Formula & Case & Theory & Br 4p contribution to the orbital from which the electron is removed in vertical ionisation [%] & Cl 3p contribution to the orbital from which the electron is removed in vertical ionisation [%] & rms radius of the hole orbital for vertical ionization [angstrom] \\
\hline
gaseous SiHCl2Br & name: bromodichlorosilane & ωB97M-V//ωB97X-D3(BJ) & 78 & 21 & 1.9 \\